{"compound": "SrTa2V2O11", "space_group": "Cm", "system": "holes", "method": "r2SCAN + spin-orbit coupling", "Seebeck coefficient at 900 K (doping 1e+18 per cm³) [μV/K]": 823, "Seebeck coefficient at 900 K (doping 1e+19 per cm³) [μV/K]": 625, "Seebeck coefficient at 900 K (doping 1e+20 per cm³) [μV/K]": 427, "Seebeck coefficient at 900 K (doping 1e+21 per cm³) [μV/K]": 235}
{"compound": "Cu2MgSiSe4", "space_group": "#31", "system": "holes", "method": "r2SCAN + spin-orbit coupling", "Seebeck coefficient at 900 K (doping 1e+18 per cm³) [μV/K]": 716, "Seebeck coefficient at 900 K (doping 1e+19 per cm³) [μV/K]": 520, "Seebeck coefficient at 900 K (doping 1e+20 per cm³) [μV/K]": 327, "Seebeck coefficient at 900 K (doping 1e+21 per cm³) [μV/K]": 164}
{"compound": "BaSi2P2", "space_group": "#105", "system": "electron carriers", "method": "r2SCAN + spin-orbit coupling", "remark": "The undoped crystal's own electrons and holes change the coefficient by 10 μV/K or more up to 10¹⁸ per cm³ at 900 K, and the second set's often at heavier doping and lower temperature too. Those values hang on the gap, and on giving electrons and holes the same relaxation time. r2SCAN usually makes a gap too narrow. HSE06 gives these bands a gap of 1.33 eV", "Seebeck coefficient at 900 K (doping 1e+18 per cm³) [μV/K]": -620, "Seebeck coefficient at 900 K (doping 1e+19 per cm³) [μV/K]": -497, "Seebeck coefficient at 900 K (doping 1e+20 per cm³) [μV/K]": -301, "Seebeck coefficient at 900 K (doping 1e+21 per cm³) [μV/K]": -116}
{"compound": "CsNa3P4O12·4H2O", "space_group": "#44", "system": "electron carriers", "method": "r2SCAN + spin-orbit coupling", "Seebeck coefficient at 900 K (doping 1e+18 per cm³) [μV/K]": -557, "Seebeck coefficient at 900 K (doping 1e+19 per cm³) [μV/K]": -360, "Seebeck coefficient at 900 K (doping 1e+20 per cm³) [μV/K]": -174}
{"compound": "Cs3PdH5", "space_group": "P4/mbm", "system": "electrons", "method": "r2SCAN + spin-orbit coupling", "Seebeck coefficient at 900 K (doping 1e+18 per cm³) [μV/K]": -712, "Seebeck coefficient at 900 K (doping 1e+19 per cm³) [μV/K]": -514, "Seebeck coefficient at 900 K (doping 1e+20 per cm³) [μV/K]": -318, "Seebeck coefficient at 900 K (doping 1e+21 per cm³) [μV/K]": -138}
{"compound": "TaO(AsO4)", "space_group": "P4/n", "system": "holes", "method": "r2SCAN + spin-orbit coupling", "Seebeck coefficient at 900 K (doping 1e+18 per cm³) [μV/K]": 884, "Seebeck coefficient at 900 K (doping 1e+19 per cm³) [μV/K]": 686, "Seebeck coefficient at 900 K (doping 1e+20 per cm³) [μV/K]": 488, "Seebeck coefficient at 900 K (doping 1e+21 per cm³) [μV/K]": 290}
{"compound": "SrCa5O6", "space_group": "#12", "system": "electron carriers", "method": "HSE06 + spin-orbit coupling", "Seebeck coefficient at 900 K (doping 1e+18 per cm³) [μV/K]": -666, "Seebeck coefficient at 900 K (doping 1e+19 per cm³) [μV/K]": -468, "Seebeck coefficient at 900 K (doping 1e+20 per cm³) [μV/K]": -273, "Seebeck coefficient at 900 K (doping 1e+21 per cm³) [μV/K]": -102}
{"compound": "La2YScO6", "space_group": "#14", "system": "holes", "method": "HSE06 + spin-orbit coupling", "Seebeck coefficient at 900 K (doping 1e+18 per cm³) [μV/K]": 850, "Seebeck coefficient at 900 K (doping 1e+19 per cm³) [μV/K]": 651, "Seebeck coefficient at 900 K (doping 1e+20 per cm³) [μV/K]": 453, "Seebeck coefficient at 900 K (doping 1e+21 per cm³) [μV/K]": 256}